DFT results

According to PBEsol on HSE06 geometries, S on C's site next to S on C's site in C (Fd-3m) (charge -1, spin 1/2, about Cs symmetry, nucleus: S with 6 C at 1.66 to 2.10 Å and 1 S at 2.35 Å, part of the defect and with the most spin) (remark: the isotropic part lacks core polarization) has an A_iso(³³S) of 231 MHz and a ³³S anisotropic hf interaction constant b (A_parallel = a_iso + 2b) of 22.0 MHz.
At the r2SCAN level, an O atom (bonded to 1 In and 2 Ga; to 2 In and 2 Ga without the defect; 3.28 Å from the defect) at an O vacancy (charge 0; the missing O was bonded to 1 In, 1 Ga and 2 Zn; nearest metals Ga at 1.3 Å, Zn at 1.8 Å, Zn at 1.9 Å, In at 2.4 Å and In at 3.3 Å) in amorphous InGaZnO_x (In/Ga/Zn molar ratio 2/3/1) (remark: such values missed their lab check; a learned potential made the glass; the sign means little, as η is near 1) shows a ¹⁷O NMR quadrupolar coupling parameter C_Q of 3.52 MHz and an asymmetry parameter of the nuclear quadrupole interaction of 0.95.